First-principles data

- IrCoAl4 (Cmmm), -1.5% uniaxial strain along [100]: MACE-MPA-0 (machine-learned potential) atomic volume 15.9 Å³/atom